Computed values

Mg6Te5Se (space group C2/m) | DFT-PBEsol | G<sub>VRH</sub> 34.21 GPa | Hill-averaged Young's modulus 84.05 GPa | highest Gamma-point phonon wavenumber of the calculated cell 289.0 cm⁻¹ | energy of mixing ΔE<sub>mix</sub> (reference states: MgSe and MgTe, both in space group Fm-3m) 13.00 meV atom⁻¹ | ν<sub>VRH</sub> 0.229 | longitudinal wave velocity of the polycrystalline aggregate 4.495 km s⁻¹
IrNi6Cu3Ag2 (space group Immm) | PET-OMat-S (machine-learned potential) | G<sub>VRH</sub> 56.56 GPa | Hill-averaged Young's modulus 152.3 GPa | highest Gamma-point phonon wavenumber of the calculated cell 257.3 cm⁻¹ | energy of mixing ΔE<sub>mix</sub> (reference states: IrNi<sub>6</sub>Cu<sub>5</sub> and IrNi<sub>6</sub>Ag<sub>5</sub>, both in space group Immm) 49.34 meV atom⁻¹ | ν<sub>VRH</sub> 0.347 | longitudinal wave velocity of the polycrystalline aggregate 4.786 km s⁻¹
Mn<sub>2</sub>FeCo<sub>5</sub>Ni<sub>12</sub> (space group Pm) | MEAM (force field) | G<sub>VRH</sub> 83.16 GPa | Hill-averaged Young's modulus 218.0 GPa | highest Gamma-point phonon wavenumber of the calculated cell 307.2 cm⁻¹ | energy of mixing ΔE<sub>mix</sub> (reference states: MnFe<sub>3</sub>Ni<sub>6</sub> and MnCo<sub>3</sub>Ni<sub>6</sub>, both in space group P21/m) -3.563 meV atom⁻¹ | ν<sub>VRH</sub> 0.311 | longitudinal wave velocity of the polycrystalline aggregate 5.917 km s⁻¹
aluminum thiophosphate (space group C2/m) | PET-OMat-S+D3(BJ) (machine-learned potential) | G<sub>VRH</sub> 25.50 GPa | Hill-averaged Young's modulus 61.36 GPa | ν<sub>VRH</sub> 0.203
ordered W<sub>0.5</sub>Mo<sub>0.5</sub>Pd<sub>2</sub> (space group P4/mmm) | EAM (force field) | G<sub>VRH</sub> 29.94 GPa | Hill-averaged Young's modulus 84.01 GPa | elastic stiffness coefficient c<sub>11</sub> 214.4 GPa | elastic stiffness coefficient c<sub>12</sub> 90.63 GPa | elastic stiffness coefficient c<sub>13</sub> 131.1 GPa | elastic stiffness coefficient c<sub>33</sub> 166.2 GPa
MgAlGaHfO<sub>6</sub> (space group R3) | MACE-MPA-0 (machine-learned potential) | G<sub>VRH</sub> 80.20 GPa | Hill-averaged Young's modulus 206.8 GPa | elastic stiffness coefficient c<sub>11</sub> 313.8 GPa | elastic stiffness coefficient c<sub>12</sub> 135.4 GPa | elastic stiffness coefficient c<sub>13</sub> 84.93 GPa | elastic stiffness coefficient c<sub>33</sub> 254.1 GPa
ordered CdS<sub>0.2</sub>Se<sub>0.2</sub>Te<sub>0.6</sub> (space group R3m) | Stillinger-Weber (force field) | G<sub>VRH</sub> 24.21 GPa | Hill-averaged Young's modulus 62.08 GPa | elastic stiffness coefficient c<sub>11</sub> 81.33 GPa | elastic stiffness coefficient c<sub>12</sub> 31.52 GPa | elastic stiffness coefficient c<sub>13</sub> 28.88 GPa | elastic stiffness coefficient c<sub>33</sub> 86.63 GPa
Ir<sub>4</sub>Pt<sub>4</sub>Cu<sub>3</sub>Ni<sub>3</sub> (space group P1) | PET-OMat-S (machine-learned potential) | G<sub>VRH</sub> 92.27 GPa | Hill-averaged Young's modulus 243.3 GPa | highest Gamma-point phonon wavenumber of the calculated cell 242.8 cm⁻¹ | energy of mixing ΔE<sub>mix</sub> (reference states: Ir<sub>2</sub>Pt<sub>2</sub>Cu<sub>3</sub> and Ir<sub>2</sub>Pt<sub>2</sub>Ni<sub>3</sub>, both in space group C2/m) 5.159 meV atom⁻¹ | ν<sub>VRH</sub> 0.319 | longitudinal wave velocity of the polycrystalline aggregate 4.555 km s⁻¹